DFT results

| Formula | Space group | System | Functional | Remark | Directional harmonic mean hole mass ⟨1/m_h*⟩⁻¹ [m₀] |
|---|---|---|---|---|---|
| La₂Ba₂O₅ | P2₁/c, monoclinic | +1.5% biaxial strain in (001), no Poisson relaxation | DFT-PBEsol | doubtful | 3.934 |
| Ruddlesden-Popper Sr2TiO4 | I4/mmm | +4.5% uniaxial strain along [110], other dimensions held | DFT-PBEsol | doubtful | 1.551 |
| Pb₃Ge₅Se₂Te₆ | Cm, monoclinic | - | LAK | doubtful | 0.288 |
| SnCdMg₄S₆ | P2/m, monoclinic | - | TASK | - | 0.674 |